Simulation summary

r2SCAN+D3(BJ) predicts that Ti$_{3}$VS$_{3}$Se$_{5}$ [P3m1, No. 156] (with the lattice vectors of Mo$_{3}$VS$_{3}$Se$_{5}$) has a DOS near E$_{F}$ (about ±0.4 eV) of 0.330 states/eV per atom, a spin polarization near the Fermi level of -7.19 % and a largest atomic spin magnetic moment of 1.021 Bohr magnetons.
SG4 gives SrIr$_{3}$Ga$_{2}$ [P6/mmm, No. 191] (remark: doubtful) a DOS near E$_{F}$ (about ±0.2 eV) of 0.519 states/eV per atom.
HSE06+D3 gives PdN2F14 [I4/m] (+4.5% biaxial strain in the (001) plane, other dimensions held) a computed E$_{g}$^dir of 4.729 eV, a strain energy per atom of 2.822 meV/atom and a mean in-plane normal stress in the tension-positive convention of 1.490 GPa.
r2SCAN meta-GGA gives Mn2Co3Ge [P-3m1] a V/N of 11.5 A^3/atom.
DFT (PBEsol) gives KO$_{2}$Cl [Cmcm, No. 63] a formation energy per atom of -0.79 eV/atom.
SevenNet-0 (machine-learned potential) predicts that CoSn [Pm-3m, No. 221] (with the lattice vectors of CoAl) has an aggregate compressional wave velocity V$_{P}$ of 6.866 km s⁻¹, a shear sound speed (polycrystalline) of 3.228 km s⁻¹ and a Debye temperature from elastic wave velocities of 477.4 K.
PET-OMat-S (machine-learned potential) predicts that Sr$_{2}$Pt$_{4}$Si$_{3}$ [I-4m2, No. 119] has a G$_{H}$ of 32.53 GPa, a Young's modulus E in the Hill approximation of 88.46 GPa, a stiffness matrix element C11 of 148.0 GPa, a stiffness matrix element C12 of 64.17 GPa, a stiffness matrix element C13 of 90.02 GPa and a stiffness matrix element C33 of 174.3 GPa.
DFT (PBEsol) predicts that La$_{3}$Mn$_{2}$O$_{7}$ [I4/mmm, No. 139] has a DOS near E$_{F}$ (about ±0.4 eV) of 0.315 states/eV per atom and a spin polarization near the Fermi level of -34.97 %.
r2SCAN meta-GGA predicts that TiCo$_{4}$Al$_{3}$ [I4/mmm, No. 139] (under 12 GPa pressure) has a volumetric strain of -5.512 %.
mBEEF gives ZrTaAl [P63/mmc] a formation energy per atom of -0.27 eV/atom.
vdW-DF-C09 predicts that FeAu$_{2}$In [Pmmm, No. 47] has a total magnetic moment per atom of 0.00 μB per atom.
PET-OMat-S (machine-learned potential) gives CoNiCu [P3m1, No. 156] (under 12 GPa pressure) a V/N of 10.5 A^3/atom.